With the study of a defect (r²SCAN+rVV10, along one configuration coordinate), we obtain for tin incorporated on the selenium sublattice (Sn$_{\mathrm{Se}}$) in ordered CdTe$_{0.5}$Se$_{0.5}$ (space group P$\bar{4}$m2) a full width at half maximum of the defect emission at 300 K of 0.27 eV and a defect electron-phonon coupling strength (Huang-Rhys S) of 17.7.
With the study of a defect (r²SCAN, along one configuration coordinate), we obtain for La on Hf's site in Hf(CN2)2 (space group Pbcn) a full width at half maximum of the defect emission at 300 K of 0.56 eV and a defect electron-phonon coupling strength (Huang-Rhys S) of 10.8.
Calculations on nitrogen incorporated on the oxygen sublattice (N$_{\mathrm{O}}$) in Mg$_6$NiO$_8$ (space group Fm$\bar{3}$m) with the study of a defect (r²SCAN, along one configuration coordinate) yield a full width at half maximum of the defect emission at 300 K of 0.56 eV and a defect electron-phonon coupling strength (Huang-Rhys S) of 12.0.
Calculations on chromium incorporated on the nickel sublattice (Cr$_{\mathrm{Ni}}$) in Mg$_2$Ni$_3$O$_8$ (space group C2/m) with the study of a defect (r²SCAN, along one configuration coordinate) yield a full width at half maximum of the defect emission at 300 K of 0.34 eV and a defect electron-phonon coupling strength (Huang-Rhys S) of 3.7.